We ran r2SCAN+rVV10 on Al3SbSe4 (#12) and found that its density is 3.86 g/cm³ and its cohesive energy is 3.92 eV/atom.

We ran r²SCAN on TaTi2 (#191) and found that its density is 8.67 g/cm³, its cohesive energy is 5.73 eV/atom and its states at Fermi level is 0.76 per eV per atom.

When MoO7P2 (#4) is calculated with r2SCAN+U, the density is 3.25 g/cm³ and the energy above competing phases is -13 meV/atom.

We ran r²SCAN on FeGe6La2 (#38) and found that its density is 6.52 g/cm³, its cohesive energy is 4.40 eV/atom and its states at Fermi level is 0.456 per eV per atom.

We ran r2SCAN+U on LiMnFeCl6 (C2) and found that its density is 2.95 g/cm³ and its energy above competing phases is 59 meV/atom.

When FeInO5Sr2 (#46) is calculated with r2SCAN+U, the density is 5.32 g/cm³ and the energy above competing phases is 27 meV/atom.

We ran r2SCAN+U on Fe2HfMnO6 (#146) and found that its density is 6.62 g/cm³.

We ran r²SCAN on CuHf5Sn3 (#193) and found that its density is 11.89 g/cm³, its energy above competing phases is -14 meV/atom, its cohesive energy is 5.47 eV/atom and its states at Fermi level is 0.76 per eV per atom.

When cubic antiperovskite Ca3NP is calculated with GGA-PBE, the density is 2.61 g/cm³, the energy above competing phases is 31 meV/atom and the cohesive energy is 3.93 eV/atom.

When Te2V (#160) is calculated with r²SCAN, the density is 6.18 g/cm³, the energy above competing phases is 130 meV/atom and the cohesive energy is 3.48 eV/atom.

We ran r2SCAN+rVV10 on LiMnNaS2 (#156) and found that its density is 2.66 g/cm³, its energy above competing phases is -18 meV/atom and its cohesive energy is 3.80 eV/atom.

We ran r2SCAN+U on CrO2 (#87) and found that its density is 3.98 g/cm³, its energy above competing phases is 93 meV/atom and its states at Fermi level is 0.29 per eV per atom. When CrO2 (P42/mnm) is measured, the density is 4.8 g/cm³ (powder).

We ran r2SCAN+rVV10 on PbS3Sn (#62) and found that its density is 5.96 g/cm³, its energy above competing phases is -17 meV/atom and its cohesive energy is 3.76 eV/atom. As measured, it has a density of 5.96 g/cm³ (orthorhombic).

We ran r2SCAN+U on LuMnMo2ReO12 (R3) and found that its density is 3.75 g/cm³ and its energy above competing phases is 31 meV/atom.

We ran r²SCAN on InLuPt (#216) and found that its density is 11.44 g/cm³, its energy above competing phases is 113 meV/atom, its cohesive energy is 5.11 eV/atom and its states at Fermi level is 1.27 per eV per atom.

We ran r2SCAN+U+rVV10 on Cl9MnNa3Th (#12) and found that its density is 3.10 g/cm³ and its energy above competing phases is 26 meV/atom.

When tetragonal BiFeO3 is calculated with r2SCAN+rVV10, the density is 8.01 g/cm³, the energy above competing phases is 16 meV/atom and the cohesive energy is 4.73 eV/atom. In experiments on BiFeO3 (R3c), the density is 8.37 g/cm³.

When BReW (#69) is calculated with r²SCAN, the density is 17.78 g/cm³, the energy above competing phases is 29 meV/atom, the cohesive energy is 7.48 eV/atom and the states at Fermi level is 0.56 per eV per atom.

When CaNaO4Sb (#4) is calculated with r²SCAN, the density is 4.54 g/cm³, the energy above competing phases is 60 meV/atom and the cohesive energy is 4.63 eV/atom.

We ran r2SCAN+rVV10 on Br4Cl2GeTl2 (#44) and found that its density is 5.73 g/cm³, its energy above competing phases is 31 meV/atom and its cohesive energy is 2.80 eV/atom.

We ran GGA-PBE on Li3Y3FeSb2 (P-62m) and found that its density is 4.87 g/cm³, its energy above competing phases is 110 meV/atom, its cohesive energy is 3.55 eV/atom and its states at Fermi level is 0.65 per eV per atom.

When Br4V (#215) is calculated with r2SCAN+U+rVV10, the density is 3.67 g/cm³ and the energy above competing phases is 78 meV/atom.

We ran r²SCAN on CeLi2P2 (#164) and found that its density is 3.61 g/cm³, its energy above competing phases is 10 meV/atom and its cohesive energy is 3.93 eV/atom. In experiments on it, the density is 3.45 g/cm³ (hexagonal, X-ray density, X-ray diffraction).

We ran r2SCAN+rVV10 on CoCsNaO3 (#4) and found that its density is 4.36 g/cm³, its energy above competing phases is 38 meV/atom and its cohesive energy is 4.06 eV/atom.

We ran GGA-PBE on B4ReV3 (#8) and found that its density is 8.53 g/cm³, its cohesive energy is 6.87 eV/atom and its states at Fermi level is 0.50 per eV per atom.

We ran rev-vdW-DF2 on NaPSn (#186) and found that its density is 3.64 g/cm³ and its energy above competing phases is 30 meV/atom.

We ran r²SCAN on GeNi2Zn2 (#139) and found that its density is 8.67 g/cm³, its energy above competing phases is 88 meV/atom, its cohesive energy is 3.37 eV/atom and its states at Fermi level is 0.40 per eV per atom.

We ran r²SCAN on CrH (P63/mmc) and found that its density is 5.66 g/cm³, its energy above competing phases is 46 meV/atom, its cohesive energy is 2.87 eV/atom and its states at Fermi level is 0.33 per eV per atom.

We ran GGA-PBE on AuNdSb (#194) and found that its density is 9.79 g/cm³, its energy above competing phases is -4 meV/atom and its states at Fermi level is 0.07 per eV per atom.

We ran GGA-PBE on Co2Mg (#227) and found that its density is 5.87 g/cm³, its energy above competing phases is 17 meV/atom, its cohesive energy is 3.85 eV/atom and its states at Fermi level is 1.09 per eV per atom.

When PrZn (Pm-3m) is calculated with r²SCAN, the density is 6.77 g/cm³, the energy above competing phases is -20 meV/atom and the states at Fermi level is 1.01 per eV per atom.

When B2 BeCo (spin-restricted) is calculated with GGA-PBE, the density is 6.49 g/cm³, the cohesive energy is 4.67 eV/atom and the states at Fermi level is 1.27 per eV per atom. As measured, BeCo (Pm-3m) has a density of 6.307 g/cm³ (X-ray density).